Calculated properties

Calculations on tetragonal Hf2ZrFe3 (P4/mmm, No. 123) with r2SCAN yield a Curie–Weiss temperature of 174 K, a magnon energy bandwidth of 380 meV and a spin-wave velocity along the fastest direction of 75 km/s.

With r2SCAN, we obtain for the 189Os Mössbauer spectrum of Zr4Os2C (Fd-3m) a Mössbauer quadrupole coupling of osmium of -4.93 mm/s, a V_zz at the Os nucleus of -6.93 ×10²¹ V/m² and an Os-site field-gradient asymmetry parameter of 0.00.

With r²SCAN+U, we obtain for MnIrO4 (P21/c) a total m_s (with SOC) of 0.16 μB per formula unit.

Calculations on trigonal SrBiTeO6 (P-31c, No. 163) with r2SCAN yield a ΔE_f of -1.62 eV atom⁻¹.

With r²SCAN+rVV10, we obtain for HfC(100)/Ta5B6(010) an ideal work of separation (W_sep) of 5.97 J/m^2 and a contact potential difference (CPD) of -0.20 eV.

Calculations on tetragonal TiRhAuZn (P4mm, No. 99) with r2SCAN yield a V_zz at the Au nucleus of -5.40 ×10²¹ V/m², an Au-site field-gradient asymmetry parameter of 0.00, an unsigned quadrupole coupling constant (QCC) of Au of 71.4 MHz and a maximum gold nuclear quadrupole resonance (NQR) frequency of 35.7 MHz.

With r2SCAN, we obtain for monoclinic La3YMg (C2/m, No. 12) a V_zz at the Y nucleus of -1.19 ×10²¹ V/m², an Y-site field-gradient asymmetry parameter of 0.23, a V_zz at the Mg nucleus of 0.37 ×10²¹ V/m², a Mg-site field-gradient asymmetry parameter of 0.54, an unsigned quadrupole coupling constant (QCC) of Mg of 1.79 MHz and a maximum magnesium nuclear quadrupole resonance (NQR) frequency of 0.511 MHz.

With r²SCAN+U, we obtain for monoclinic Zn2MnO3 (Cc, No. 9) an rms vibrational amplitude of O in the a direction at 298 K of 0.091 Å, an rms vibrational amplitude of O in the b direction at 298 K of 0.090 Å and a u_rms of O along c at 298 K of 0.092 Å.

With r2SCAN, we obtain for Sr5Ge2Sb (I4/mcm) a net magnetic moment μ of 0.00 Bohr magnetons per atom.

With r2SCAN, we obtain for tetragonal HfAgAu (I4mm, No. 107) a V_zz at the Au nucleus of -6.12 ×10²¹ V/m², an Au-site field-gradient asymmetry parameter of 0.00, an unsigned quadrupole coupling constant (QCC) of Au of 81.0 MHz and a maximum gold nuclear quadrupole resonance (NQR) frequency of 40.5 MHz.

With HSE06 + spin-orbit coupling, we obtain for BaZrN2 (P4/nmm) a 900 K intrinsic carrier concentration of 3.4e+14 cm⁻³.

With r2SCAN, we obtain for orthorhombic Ca2PtGe (Amm2, No. 38) a V_zz at the Pt nucleus of -39.2 ×10²¹ V/m², a Pt-site field-gradient asymmetry parameter of 0.00 and a Ge-site field-gradient asymmetry parameter of 0.51.

With r2SCAN, we obtain for orthorhombic NiPd2 (Immm, No. 71) a ΔE_f of 0.01 eV atom⁻¹.

With r2SCAN, we obtain for monoclinic Mn3Cr2O8 (C2/m, No. 12) a T_MF of 273 K, a Curie–Weiss temperature of -233 K, a magnon energy bandwidth of 65 meV, a spin-wave velocity along the fastest direction of 13 km/s and a minimum magnon velocity v_min of 3.0 km/s.

Calculations on monoclinic MnNi4Sn (C2/m, No. 12) with r²SCAN + spin-orbit coupling yield a magnetocrystalline anisotropy energy per unit volume of 0.26 MJ/m³ and a magneto-crystalline anisotropy energy E_MCA of 0.12 meV per magnetic atom.

Calculations on MnNi14Sb (P4/mmm) with r²SCAN + spin-orbit coupling yield an orbital contribution to the Mn magnetic moment with spins oriented along the c axis of 0.015 μB and a Mn orbital moment for magnetization along the a axis of 0.018 μB.

Calculations on orthorhombic BaAu2SnS4 (C222_1, No. 20) with HSE06 + spin-orbit coupling yield a 600 K intrinsic carrier concentration of 3.2e+13 cm⁻³.

Calculations on Ba8IrAgAu2 (P2/m) with r2SCAN yield a V_zz at the Ir nucleus of 1.59 ×10²¹ V/m², an Ir-site field-gradient asymmetry parameter of 0.51, an unsigned quadrupole coupling constant (QCC) of Ir of 31.3 MHz and a maximum iridium nuclear quadrupole resonance (NQR) frequency of 16.3 MHz.

With r²SCAN + spin-orbit coupling, we obtain for rhombohedral Ti2Co2Sn (R-3m, No. 166) an orbital contribution to the Ti magnetic moment with spins oriented along the c axis of -0.015 μB and a Ti orbital moment for magnetization along the a axis of -0.012 μB.

With r²SCAN+U, we obtain for Ni3PdO6 (R3) a u_rms of Ni along c at 298 K of 0.060 Å, a Ni RMS displacement ⊥ c at 298 K of 0.057 Å, a u_rms of Pd along c at 298 K of 0.051 Å, a Pd RMS displacement ⊥ c at 298 K of 0.048 Å, a u_rms of O along c at 298 K of 0.069 Å and an O RMS displacement ⊥ c at 298 K of 0.065 Å.

Calculations on monoclinic Cd3Se2S (Cc, No. 9) with r²SCAN+rVV10 yield an rms vibrational amplitude of S in the a direction at 298 K of 0.125 Å, an rms vibrational amplitude of S in the b direction at 298 K of 0.123 Å and a u_rms of S along c at 298 K of 0.124 Å.

With r²SCAN+rVV10 with HSE06 band edges, we obtain for the Sr(10-11)/FeSe2(101) interface (remark: this method failed a lab check: a barrier's change between two metals on one substrate) a Schottky barrier to the conduction band of 0.80 eV and a Schottky barrier to the valence band of 0.75 eV.

With r2SCAN, we obtain for orthorhombic Sr2YMnS5 (Cmc2_1, No. 36) an rms vibrational amplitude of Sr in the a direction at 298 K of 0.091 Å, an rms vibrational amplitude of Sr in the b direction at 298 K of 0.130 Å, a u_rms of Sr along c at 298 K of 0.110 Å, an rms vibrational amplitude of Y in the a direction at 298 K of 0.083 Å, an rms vibrational amplitude of Y in the b direction at 298 K of 0.101 Å and a u_rms of Y along c at 298 K of 0.100 Å.

Calculations on NbAs(001)/CaGa2As2(11-20) with r²SCAN+rVV10 (remark: this method failed a lab check: work of separation) yield an ideal work of separation (W_sep) of 0.67 J/m^2.